Calculated properties

GGA-PBEsol run on monoclinic Sr2LaSbO6 (P21/c), neutral Sr vacancy, 40-atom cell, from the pure elements finished: defect formation energy = 8.5 eV
PET-OMat-S (machine-learned potential) run on tetragonal Sc12TiAl3 (P4/mmm), neutral Al vacancy (site 1 of 2), 32-atom cell, from the pure elements finished: defect formation energy = 3.0 eV
SOGGA run on W2Ru5Ir (I4/mmm), neutral Ru vacancy (next to 8 Ru and 4 W), 32-atom cell, from the pure elements (remark: doubtful: it includes the strain energy of another functional's geometry) finished: defect formation energy = 3.4 eV
GGA-PBEsol run on MgPd3O6 (Cmmm), neutral Mg vacancy, 40-atom cell, from the pure elements (remark: doubtful) finished: defect formation energy = 7.6 eV
MACE-MPA-0 (machine-learned potential) run on tetragonal NaMnBi (P4/nmm), neutral Bi vacancy, 24-atom cell, from the pure elements (remark: doubtful) finished: defect formation energy = 2.1 eV
PBEsol+D3 run on orthorhombic Cd4Se3Te (Amm2), neutral Se self-interstitial, 32-atom cell, from the pure elements (remark: doubtful: it includes the strain energy of another functional's geometry) finished: defect formation energy = 0.8 eV
MACE-MPA-0 (machine-learned potential) run on tetragonal Ti2CrCN2 (I4mm), neutral N vacancy (next to 1 Cr and 5 Ti), 30-atom cell, from the pure elements (remark: not the ground state) finished: defect formation energy = 2.4 eV
GGA-PBEsol run on monoclinic HfTi3VN5 (Cm), neutral Ti vacancy (site 2 of 3), 30-atom cell, from the pure elements finished: defect formation energy = 3.2 eV